According to DFT-r2SCAN, Y2Se3 (Fddd) has a highest zone-center phonon frequency of the computed cell of 229.7 1/cm.
At the N12 level, AlInN2 (P-4m2) shows a highest zone-center phonon frequency of the computed cell of 656.6 1/cm and an E$_{mix}$ (ref. AlN and InN, both F-43m) of 70.09 meV per atom.
According to DFT-HSE06, monoclinic MgCd$_{5}$S$_{4}$TeSe (Cm, no. 8) has a highest zone-center phonon frequency of the computed cell of 313.7 1/cm and an E$_{mix}$ (ref. MgCd$_{5}$S$_{4}$Te$_{2}$ and MgCd$_{5}$S$_{4}$Se$_{2}$, both Cm) of 4.578 meV per atom.
At the DFT-HSE06 level, monoclinic Cs$_{2}$Mg$_{2}$CuAgSe$_{4}$ (C2/m, no. 12) shows a highest zone-center phonon frequency of the computed cell of 334.7 1/cm.
At the DFT-r2SCAN level, monoclinic La$_{6}$N$_{2}$O$_{2}$Se$_{3}$S (Cm, no. 8) shows a highest zone-center phonon frequency of the computed cell of 528.4 1/cm and an E$_{mix}$ (ref. La$_{3}$NOS$_{2}$ and La$_{3}$NOSe$_{2}$, both C2/m) of 8.083 meV per atom.
At the DFT-PBEsol level, monoclinic Sn$_{3}$SeS$_{2}$ (C2/m, no. 12) shows a highest zone-center phonon frequency of the computed cell of 196.7 1/cm.
At the SG4 level, tetragonal ZnBeSe$_{2}$ (I-42d, no. 122) shows a highest zone-center phonon frequency of the computed cell of 530.3 1/cm.
According to DFT-r2SCAN, monoclinic Cs$_{2}$SrZn$_{2}$S$_{4}$ (C2/m, no. 12) has a highest zone-center phonon frequency of the computed cell of 317.7 1/cm.